{"compound": "peroxo species hosting self-trapped holes (charge state +2) in reduced-density a-InGaZnO4 (5.53 g/cm³)", "system": "localized within a few Å of an O site at the valence band maximum, originally coordinated by Ga, Zn and In at 1.82, 2.03 and 2.05 Å, respectively", "method": "HISS", "remark": "a learned potential made the glass; not checked against measurements, and a related check on crystals missed; one site in one model", "charge-state transition level (+2/0) under the CBM [eV]": 2.08, "charge-state transition level (+2/0) referenced to the VBM [eV]": 1.42}